According to transition-state theory on optB88-vdW//r2SCAN+rVV10, the reaction O-H* + Hf(NEtMe)4 → O-Hf(NEtMe)3* + HNEtMe (Hf(NEtMe)4 = tetrakis(ethylmethylamido)hafnium) on amorphous HfO2 with 6.7 OH per nm² (1.19 nm² cell, gas at 10 Pa) (remark: r2SCAN+rVV10 missed its lab check on sticking probabilities; an upper limit; crowded by its periodic images; includes a rearrangement of the surface; one patch of a glass that a learned potential made) has a log10(r$_{net}$ / s⁻¹) per site at 150 °C, competing reactions neglected of 4.1, a log10(r$_{net}$ / s⁻¹) per site at 250 °C, competing reactions neglected of 4.1, a log10(r$_{net}$ / s⁻¹) per site at 350 °C, competing reactions neglected of 4.0 and a log10(r$_{net}$ / s⁻¹) per site at 450 °C, competing reactions neglected of 4.0. According to transition-state theory on HSE06-D3(BJ)//r2SCAN+rVV10, the reaction [C6H5O]* + HfCl4 → Cl* + [C6H5O]HfCl3 at a full inhibitor layer of phenol (bound by phenol + OH* → C6H5O* + H2O; 4.1 per nm²), less one molecule per cell, on a-SiO$_{2}$ with a surface OH coverage of 4.1 per nm² (surface cell area 1.45 nm², p = 10 Pa) (remark: not checked against measurements; an unconfirmed saddle; one patch of a glass that a learned potential made; the slab has a lower form; with estimated vibrations) has a log10(r$_{net}$ / s⁻¹) per site at 150 °C, competing reactions neglected of -10.0, a log10(r$_{net}$ / s⁻¹) per site at 250 °C, competing reactions neglected of -8.3 and a log10(r$_{net}$ / s⁻¹) per site at 350 °C, competing reactions neglected of -7.1. At the transition-state theory on rev-vdW-DF2//r2SCAN+rVV10 level, the reaction LaCp3 → C15H14La* + H* (by C-H scission, on the surface's metal atoms; LaCp3 = tris(cyclopentadienyl)lanthanum) at a full inhibitor layer of butanethiol (bound by BuSH → C4H9S* + ½ H2; 5.6 per nm²) on bare TiN(100) (1.78 nm² cell, gas at 10 Pa) (remark: not checked against measurements; from a constrained structure, not a true saddle; other bonds change too; the final products' energy is unknown; the inhibitors move aside, over an unknown barrier; the reference layer relaxed to a lower form; with estimated vibrations) shows a log10(r$_{net}$ / s⁻¹) per site at 150 °C, competing reactions neglected of -75.6, a log10(r$_{net}$ / s⁻¹) per site at 250 °C, competing reactions neglected of -61.4 and a log10(r$_{net}$ / s⁻¹) per site at 350 °C, competing reactions neglected of -51.7. At the RPBE//r2SCAN+rVV10 level, the reaction C12H28NSi* → CH2* + C11H26NSi* at a full inhibitor layer of (dimethylamino)dimethyl(octyl)silane (bound by SiMe2(nOct)(NMe2) → SiC12H28N* + ½ H2; 1.9 per nm²) on bare Ru(0001) slab (simulation cell cross-section 1.57 nm²) (remark: r2SCAN+rVV10 missed its lab check on layers' densities and losses; some of the layer's molecules broke further as it was packed; the reference surface relaxed to a lower form) shows a kinetic barrier of 0.29 eV.